Simulation summary

| Compound | Symmetry | Case | Method | Magnetic moment [μB per atom] |
|---|---|---|---|---|
| AuF6Fe | R-3, #148 | -1.6% biaxial strain in the (10-10) plane | HSE06 | 0.4 |